First-principles data

Compound & Space group & Case & Method & Result \\
\hline
NNbS & P2$_{1}$/c & - & r²SCAN & average distance between S and its 3 nearest neighbours 2.565 Å \\
CuInMgS$_{4}$Zn & I$\bar{4}$ & +4.5% [001]/[110] shear strain & revPBE0 & calculated smallest direct gap 2.926 eV \\
In2SnPb & I-4m2 & +1% uniaxial strain along [010] & r²SCAN & frequency of the lowest Γ-point optical mode (negative values denote imaginary frequencies) 45.54 cm⁻¹ \\
SnTe2 & Fdd2 & - & HSE & calculated smallest direct gap 1.613 eV \\